At the r2SCAN+U level, LiMn(SO$_{4}$)(OH) (lithium manganese hydroxysulfate) (No. 14) (T = 300 K) shows a percentage contribution of four-phonon processes to the scattering of heat-carrying phonons of 10 and a coherences' conductivity κ$_{C}$ as a percentage of total lattice thermal conductivity of 14.

According to r2SCAN with HSE06's shift, a-Se$_{63}$Sb$_{37}$ has a computed Tauc bandgap E$_{g}$ of 1.465 eV and a refractive index n at λ = 1550 nm of 3.163.